We ran HSE06 on monoclinic Mn2Pd3AgAu5 (Cm) (remark: doubtful: it includes the strain energy of another functional's geometry) and found that its ΔE_mix vs. C2/m Mn2Pd3Au6 and C2/m Mn2Pd3Ag6 is -13.23 meV per atom.